Crystal; Space group; System; Method; Result
Co24CsGe26; No. 191; -; r²SCAN; "mean specific surface energy of the Wulff polyhedron 0.64 J m-2; fractional area of the dominant set of symmetry-equivalent faces on the Wulff polyhedron 71 %; flatness of the equilibrium crystal habit 4.54; degree of elongation of the equilibrium particle shape 1; sphericity (Wulff construction) 0.63; formation energy E_f of 5 nm NPs 0.057 eV/atom"
Al3Pm8N6; No. 164; -; r²SCAN; "crystal density 6.95 g/cm3; energy relative to competing phases 45 meV per atom; electronic density of states at the Fermi level N(EF) 0.24 per eV per atom"
Tm6GaSb2; P-62m; face: (0 0 1); r²SCAN; "mean specific surface energy of the Wulff polyhedron 1.07 J m-2; fractional area of the dominant set of symmetry-equivalent faces on the Wulff polyhedron 45 %; flatness of the equilibrium crystal habit 1; degree of elongation of the equilibrium particle shape 1.11; sphericity (Wulff construction) 0.96; formation energy E_f of 5 nm NPs -0.573 eV/atom"
WTi4Sc3N8(20-1) slab; No. 8; sites: 2; RPA, on RPBE's structures; adsorption energy of CO in the random phase approximation -1.14 eV